Computed values

Calculations on tetragonal BeLaSbO (space group P4/nmm) with MACE-MPA-0 (machine-learned potential) (remark: doubtful: the cell is unstable against strain in DFT) yield an elastic constant C44 of 12.37 GPa, a Poisson's ratio (Voigt–Reuss–Hill average) of 0.362, a longitudinal acoustic velocity (polycrystalline average) of 4.234 km s⁻¹, a transverse elastic wave velocity in the polycrystal of 1.967 km s⁻¹ and a Debye temperature from elastic wave velocities of 243.8 K.
Calculations on Mg3H4O5 (space group P-3m1) (+2.4% uniaxial strain along [1-100]) with MACE-MPA-0+D3(BJ) (machine-learned potential) yield an energy relative to the unstrained structure of 2.618 meV atom⁻¹ and a uniaxial stress σ (positive in tension) of 4.121 GPa.